* GaAlPSb (R3m): SevenNet-l3i5 (machine-learned potential) volume 25.4 Å³/atom
* Zr₃SnO₈ (R3̄): r2SCAN+rVV10 shear modulus (Hill average) 103.2 GPa, Young's modulus (Hill average) 271.5 GPa, Poisson's ratio (Hill average) 0.315, longitudinal speed of sound in a polycrystal 7.820 km/s, transverse speed of sound in a polycrystal 4.064 km/s, elastic Debye temperature 599.6 K
* alpha-SnO (P4/nmm): PBE+D3(BJ) density of states within about 0.4 eV of the Fermi level 0.044 states/eV per atom, shear modulus (Hill average) 25.82 GPa, Young's modulus (Hill average) 63.95 GPa, elastic constant C11 92.05 GPa, elastic constant C12 81.48 GPa, elastic constant C13 13.18 GPa
* α-TiPt, (001) surface, t_film = 4.8 Å: GGA-PBEsol mean distance to the nearest neighbour 2.633 Å, distance between the film's outermost nuclei 2.578 Å, shortest distance between two atoms 2.633 Å